Computed values

InSb2Se4I (space group C2/m) by r2SCAN, of the electrons alone, at long wavelengths => optical refractive index 3.337, birefringence δ 0.575
TiTaReOs (space group R-3m), (01-18) surface by DFT-r2SCAN => E_surf 3.30 J/m^2